First-principles data

| Compound | Space group | System | Functional | Remark | Result |
|---|---|---|---|---|---|
| monoclinic Bi2As2Se4TeS | P2/m | - | LDA | doubtful: it includes the strain energy of another functional's geometry | energy of mixing from BiAsSe2Te and BiAsSe2S in the R-3m structure 18.78 meV/atom |
| monoclinic ZrHfMg2N4 | P2/m | point defect Ga_Mg (site 1 of 2), 1/8 substitution | PBEsol | - | substitution energy 2.47 eV |
| tetragonal Ni2ZrHfGe4 | P4mm | point defect Pt_Ni, 1/8 substitution | HSE06 | - | density of states within about 0.4 eV of the Fermi level 0.431 states/eV per atom |
| ScHf2Rh4Zn | R-3m | (10-10) surface, 3.9 Å film | HSE06 | - | work function 3.73 eV |
| cubic HgMnRb2Cl6 | Fm-3m | - | MACE-MPA-0 (machine-learned potential) | not the ground state | formation energy -1.43 eV per atom |
| tetragonal Au4CuBa2Sb3 | P-4m2 | - | r2SCAN | - | volume 25.3 Å³ per atom |
| trigonal PtSnS4 | P3m1 | - | HSE06@PBE | - | theoretical widest gap near the Fermi level 1.357 eV; theoretical gap between filled and empty levels 1.357 eV |
| tetragonal NiRhSi2 | P4mm | point defect Pt_Ni, 1/8 substitution | HSE06 | - | density of states within about 0.4 eV of the Fermi level 0.241 states/eV per atom |
| monoclinic SO3 (sulfur trioxide) | P21/c | point defect Br_O (site 1 of 3), 1/24 substitution | r2SCAN+D3(BJ) | - | substitution energy 2.69 eV |
| orthorhombic AlZr3S | Cmcm | - | optB88-vdW | - | density of states within about 0.4 eV of the Fermi level 0.699 states/eV per atom |
| Pb2SeO4F2 | C2/c | (110) surface, 8.7 Å film | r2SCAN+rVV10 | - | ionization potential 6.18 eV |
| orthorhombic FeB (iron monoboride) | Cmcm | point defect Rh_Fe, 1/12 substitution | HSE06 | - | density of states within about 0.4 eV of the Fermi level 0.271 states/eV per atom; spin polarisation near the Fermi level -12.25 %; net spin moment of the cell 28.94 μB; largest spin moment on one atom 2.936 μB |
| monoclinic Al4AgNiCo2 | C2/m | - | LDA | - | density of states within about 0.4 eV of the Fermi level 0.484 states/eV per atom |
| orthorhombic CdMgKCsSb2 | Pmm2 | - | SCAN | - | theoretical band gap 0.44 eV |
| tetragonal AlPtCa | P4/nmm | (100) surface plane, film thickness 10.5 Å | r2SCAN | - | mean distance to the nearest neighbour 2.685 Å; distance between the film's outermost nuclei 8.374 Å; shortest distance between two atoms 2.431 Å |
| triclinic InHgTlBr3Cl3 | P1 | - | SevenNet-l3i5 (machine-learned potential) | - | transverse speed of sound in a polycrystal 0.932 km/s; elastic Debye temperature 94.59 K |
| orthorhombic Al2HgInNb8C4 | Imm2 | - | PET-OMat-S (machine-learned potential) | - | bulk modulus 155 GPa |
| monoclinic IrMnSi2 | C2/m | - | MACE-MPA-0 (machine-learned potential) | - | shear modulus (Hill average) 71.23 GPa; Young's modulus (Hill average) 194.2 GPa; elastic constant C11 367.2 GPa; elastic constant C12 206.2 GPa; elastic constant C13 203.0 GPa; elastic constant C33 241.5 GPa |
| monoclinic SnHgCu2Se2Te2 | C2 | - | PET-OMAD-S (machine-learned potential) | - | shear modulus (Hill average) 17.90 GPa; Young's modulus (Hill average) 48.30 GPa; Poisson's ratio (Hill average) 0.349 |
| tetragonal AgAuTi4 | P4/mmm | neutral point defect Vac_Au, 24-atom host supercell, chemical potentials taken from the elemental phases | PBEsol | - | formation energy 2.19 eV |
| tetragonal ZnHg2STe2 | I-4m2 | - | r2SCAN | - | formation energy -0.31 eV per atom |
| UO2Br | - | 2D slab | optB86b-vdW+U+SOC | - | largest spin moment on one atom 0.838 μB; largest orbital moment on one atom, in size 1.732 μB |
| monoclinic Pd7MgSb2As2 | C2/m | - | r2SCAN | - | lattice constant a 5.508 Å; lattice constant b 5.508 Å; lattice constant c 15.31 Å |
| tetragonal Ir2Ca2GeSi | P4mm | neutral point defect Vac_Ir, 24-atom host supercell, chemical potentials taken from the elemental phases | r2SCAN | - | formation energy 1.91 eV |
| tetragonal Ag4Pd5Mg | P4/mmm | (110) surface plane, film thickness 8.9 Å | r2SCAN+SOC | doubtful: it includes the strain energy of another functional's geometry | surface energy 1.25 J/m² |
| hexagonal Zn4Ni3 | P63/m | point defect Al_Zn (next to 9 Ni and 3 Zn), 1/16 substitution | r2SCAN | - | lattice constant a 6.831 Å; lattice constant c 4.141 Å; mean distance from the doped site to its 12 nearest neighbours 2.553 Å; change in volume per atom 0.100 % |
| Au6Cu5In | - | (001) film, about 13 Å thick ({110} on the underlying cubic axes), with Ni for the outermost Au | HSE06 | - | density of states within about 0.2 eV of the Fermi level 0.305 states/eV per atom |
| Hg2Zn3Se5 | Imm2 | - | Stillinger-Weber (force field) | - | volume 24.8 Å³ per atom |
| trigonal NbTaN2 | P-3m1 | neutral point defect N_i, 36 atoms/cell | MS-PBEl | - | density of states within about 0.4 eV of the Fermi level 0.323 states/eV per atom |
| monoclinic Al4PAs3 | Pm | - | TASK | - | theoretical widest gap near the Fermi level 2.752 eV; theoretical gap between filled and empty levels 2.752 eV |
| tetragonal Bi5Ca8S | I-4 | point defect Pb_Bi (site 1 of 2), 1/10 substitution | LDA | - | substitution energy 1.17 eV |
| tetragonal PbSnGa2Mg8 | I4/mmm | - | PET-OMat-S (machine-learned potential) | - | shear modulus (Hill average) 20.37 GPa; Young's modulus (Hill average) 52.33 GPa; highest zone-centre vibration of the computed cell 233.5 cm⁻¹; energy of mixing from Mg4GaSn and Mg4GaPb in the P4/mmm structure 0.033 meV/atom; Poisson's ratio (Hill average) 0.285; longitudinal speed of sound in a polycrystal 4.296 km/s |